DFT results

[DFT-PBEsol] LiIn3As2Te2 (P-4m2): volume = 30.1 Å³ per atom
[DFT (LDA)] AuAlS2 (I-42d): volume = 20.2 Å³ per atom
[GAM] rubidium mercury phosphide Rb4HgP2 (#166): hole mass (harmonic mean over directions) = 2.170 m_e, shear modulus (Hill average) = 6.99 GPa, Young's modulus (Hill average) = 18.04 GPa, elastic constant C11 = 24.73 GPa, elastic constant C12 = 9.19 GPa
[rVV10] Zr2SSeTe2 (P3m1), +1.6% uniaxial strain along [11-20], other dimensions held (remark: without LO-TO splitting): top optical phonon = 287 cm⁻¹